DFT results

Within r²SCAN, cubic GeSi₇ [P4̄3m, No. 215] is found to have an elongation of the equilibrium crystal shape of 1, a flatness of the Wulff polyhedron of 1, a weighted surface energy of the Wulff shape of 1.466 J/m^2, an E_f of a 5 nm nanoparticle of 0.237 eV atom⁻¹ and a sphericity of the Wulff shape of 0.96.
the cubic Ga₄S₄Si(111) surface [Pa3̄, No. 205] was studied in r²SCAN, where its ionization potential (IP) equals 6.03 eV.
Within r²SCAN, monoclinic Ho₂MgO₆Ti [P2₁/c, No. 14] is found to have a mean atomic volume of 11.1 Å³/atom.
Within r²SCAN, the (112) surface of CaGa2Se4 [Fddd] is found to have a surface energy γ of 0.40 J/m^2.
tetragonal SbScZr₂ [I4̄, No. 82] was studied in r²SCAN, where its formation energy from the elements equals -0.61 eV atom⁻¹.
the tetragonal Si₃Yb(100) surface [I4/mmm, No. 139] was studied in r²SCAN, where its work function equals 4.26 eV.
The (11-20) surface of Ti3PtC [R-3c] was studied in r²SCAN, where its surface energy γ equals 2.50 J/m^2.
monoclinic S₅Sc₆Si [C2/m, No. 12] was studied in r²SCAN, where its net magnetic moment μ equals 0.00 μ_B/atom.
Within r²SCAN, orthorhombic BaPd₃Sn [Imma, No. 74] is found to have a mean atomic volume of 24.1 Å³/atom.
monoclinic CdCu₂S₃SeSi [Cm, No. 8] was studied in r²SCAN, where its elastic shear modulus equals 30 GPa and its modulus of elasticity equals 80 GPa.
the tetragonal CuLaMnP₂(001) surface [I4̄m2, No. 119] was studied in r²SCAN, where its work function equals 1.60 eV.
Within r2SCAN+rVV10, GaZrSe [P4/nmm] is found to have a theoretical density of 6.92 g/cm3, a decomposition energy (negative if stable) of 22 meV per atom, an atomization energy per atom of 5.01 eV atom⁻¹ and a density of states at the Fermi level of 0.49 per eV per atom.
Within r²SCAN, orthorhombic MgO₆V₂ [Pnma, No. 62] is found to have a K0 of 109 GPa.
An O self-interstitial (Oᵢ) in monoclinic LuO₉Ta₃ [P2₁/m, No. 11] was studied in r2SCAN, against HSE06's band edges, where its EC − ED equals 3.03 eV, its acceptor ionisation energy (EA − EV) equals 2.33 eV and its ionisation energy of the defect's deepest level with respect to the closer band edge equals 2.33 eV.
Within r²SCAN, the (3-2-12) surface of Cu4Al3 [R-3] is found to have a work function of 4.69 eV.
A neutral vacancy on the Mn sublattice (V_{Mn}) in monoclinic Mn₃Pt₇ [C2/m, No. 12] was studied in r²SCAN, where its net magnetic moment of the vacancy supercell relative to the pristine supercell equals 4.46 μB.